First-principles data

* cubic rhenium trioxide, at 3 GPa: HSE06 lowest ω_opt(Γ) (< 0 if imaginary) 383.3 cm-1
* TiAg (space group Pmma): r2SCAN+SOC density of states N(E) averaged over approximately E_F ± 0.2 eV 0.755 states/eV per atom, largest single-site spin moment (m_max) 1.011 μ_B, largest absolute orbital contribution to an atom's magnetic moment 0.011 μ_B
* Ta2Nb4Mo3W3 (space group I4/mmm): AM05 density of states N(E) averaged over approximately E_F ± 0.4 eV 0.715 states/eV per atom, enthalpy of mixing ΔH_mix from the P4/mmm end members TaNb2Mo3 and TaNb2W3 0.680 meV/atom
* Sr4O2I3Br (space group Cm): r2SCAN+D3(BJ) (remark: doubtful) harmonic mean of the directional hole effective masses 1.226 m_0